DFT results

When CdVO3Cl (Pnma, no. 62) is calculated with r²SCAN+rVV10 (remark: or more), the m*_e along the heaviest axis is 50 m0.
We ran r²SCAN+rVV10 on ZrVO4 (P2/c, no. 13) and found that its m*_e along the heaviest axis is 3.51 m0 and its maximum eigenvalue of the hole effective-mass tensor is 3.60 m0.
When Na2ZnRhO4 (P2/c) is calculated with a calculation of effective masses (r²SCAN on HSE06's structure, without spin-orbit coupling) (remark: or more), the m*_e along the heaviest axis is 50 m0 and the maximum eigenvalue of the hole effective-mass tensor is 50 m0.